Calculated properties

A neutral K vacancy (4-fold site) in K6Fe2O5 in Cm (26-atom cell) was studied in DFT-PBEsol, where its computed gap between filled and empty levels equals 0.070 eV.

Mn substituting for Ru in B20 RuGe in P213 (1 in 16) was studied in DFT-PBEsol (remark: doubtful: the moment doesn't fit the electron count, so bands are partly filled on this k-mesh), where its computed gap between filled and empty levels equals 0.000 eV.

A neutral vanadium-on-manganese antisite in a sheet of VMn3Te8 (36-site supercell) was studied in hybrid DFT (HSE06) (remark: doubtful: the moment doesn't fit the electron count, so bands are partly filled on this k-mesh), where its computed gap between filled and empty levels equals 0.000 eV, its net spin moment of the cell equals 30.94 μB and its largest spin moment on one atom equals 3.954 μB.

Within DFT (r2SCAN), hexagonal CuF3 (copper trifluoride) in P6322 is found to have a computed gap between filled and empty levels of 0.000 eV.

Within rev-vdW-DF2, a neutral gallium-on-indium antisite (site 2 of 2) in trigonal ordered In0.5Ga0.5Se0.25Te0.75 in P3m1 (32-site supercell) is found to have a computed gap between filled and empty levels of 0.151 eV.

RuAl2 in Fddd was studied in DFT (LDA), where its computed gap between filled and empty levels equals 0.069 eV.

Within rVV10, Mo substituting for Hf in HfS3 in P21/m (1 in 8) is found to have a computed gap between filled and empty levels of 0.359 eV.

The neutral zinc vacancy in orthorhombic ordered Hg0.5Zn0.5Se in Pmn21 (32-site supercell) was studied in DFT (LDA), where its computed gap between filled and empty levels equals 0.000 eV.